First-principles data

orthorhombic Y3Zn3Sn2 (Cmcm) by r²SCAN => DOS at E_F 0.43 per eV per atom
monoclinic La4RuAg (C2/c) by r²SCAN => ρ × λ (worst axis) 32.9 ×10⁻¹⁶ Ω m²
monoclinic Nb2VTe4 (C2/m) by r²SCAN => Nb 4d orbital occupancy per atom 4.3, mean energy of the filled niobium 4d states measured from the Fermi level -2.34 eV, V 3d orbital occupancy per atom 3.9, mean energy of the filled vanadium 3d states measured from the Fermi level -1.63 eV, Te 5s orbital occupancy per atom 1.7, mean energy of the filled tellurium 5s states measured from the Fermi level -11.76 eV
orthorhombic K2Pd3US6 (Fmmm) by r²SCAN => magnetic polarization J 0.080 T
cubic HfNi4Ir (F-43m) by r²SCAN => Fermi-level DOS projected onto Hf 5d orbitals (per eV per Hf atom) 0.28, Fermi-level DOS projected onto Ni 3d orbitals (per eV per Ni atom) 0.59, Fermi-level DOS projected onto Ir 5d orbitals (per eV per Ir atom) 0.77
monoclinic Y2SiS5 (P2_1/c) by r²SCAN => first-order pressure coefficient of the electronic gap -29.5 meV/GPa, calculated V(dE_g/dV) 2.03 eV, bulk modulus 68.8 GPa
rhombohedral Na4Cr3VSe8 (R-3m) by r²SCAN => average Bader charge of Na 0.85 e, average Bader charge of Cr 1.29 e, average Bader charge of V 1.43 e, average Bader charge of Se -1.09 e
rhombohedral Ga3AlO6 (R-3) by r²SCAN => O 2p orbital occupancy per atom 5.0, barycentre of the filled part of the O 2p band referenced to the valence band edge E_v -2.32 eV